DFT results

DFT-HSE06 predicts that a Sb-for-N substitution (SbN) in beta-Si3N4 (on the N site with 3 Si neighbours at a mean 1.74 Å, net spin 1 μB at charge +1 and 0 μB at charge 0) (remark: it has rearranged away from the named sites; one charge is never the lowest (negative U); such energies were too low in their lab check) has a vertical emission energy for radiative electron capture at charge state +1 of 2.70 eV, a vertical photoionisation energy for electron release from charge state 0 of 5.10 eV, an E_em for hole capture at q = 0 (vertical, if radiative) of 0.67 eV and an optical ionization energy (vertical) for hole detrapping from charge +1 of 3.06 eV. HISS gives Ca on Ga's site next to a vacancy of N in wurtzite GaN (P63mc) (net spin 1 μB at charge +1 and 0 μB at charge 0) (remark: such values missed their lab check) a vertical emission energy for radiative electron capture at charge state +1 of 1.64 eV, a vertical photoionisation energy for electron release from charge state 0 of 3.67 eV, an E_em for hole capture at q = 0 (vertical, if radiative) of 0.39 eV and an optical ionization energy (vertical) for hole detrapping from charge +1 of 2.42 eV.